Computed values

compound & symmetry & system & method & remark & substitution energy [eV] \\
\hline
Ba2Pt5Si & I4mm & In substituting for Si, 1 in 4 & MS1 & doubtful: it includes the strain energy of another functional's geometry & 1.70 \\
HgZn₅S₄Se₂ & P1 & substitutional cadmium impurity at the zinc site (site 1 of 5), sublattice concentration 1/10 & GGA-PBEsol & - & 0.41 \\
IrRhNi₂ & P4mm & substitutional manganese impurity at the nickel site (next to 4 Ir and 8 Ni), sublattice concentration 1/16 & r²SCAN & doubtful & -0.90 \\
Cu₃BiSe₄ & I-42m & substitutional tin impurity at the bismuth site, sublattice concentration 1/4 & GGA-PBEsol & - & -0.83 \\